Compound, Space group, System, Theory, Remark, Result
ZrPd2, I4/mmm, "(001) surface, ending in Pd over Zr", r2SCAN meta-GGA, -, E_surf 1.7 J m⁻²
Ca1 O5 Te2, P21/c, point defect Te_{Ca}, r2SCAN with HSE06 band edges, further charges may be stable, trap level E_t − E_v (1−/2−) 3.52 eV; trap depth E_c − E_t (1−/2−) 1.19 eV
(100) Al16 Hf6 Rh7 surface, Fm-3m, "top layer 4 Al, then Hf", r2SCAN meta-GGA, -, WF 4.3 eV
Ba5 O6 Sr1, C2/m, "point defect Va_{O}, Wyckoff site 8j, x = 0.24, y = 0.34, z = 0.74, optimal growth conditions for forming the defect", r2SCAN with HSE06 band edges, further charges may be stable, defect formation energy at mid-gap -1.63 eV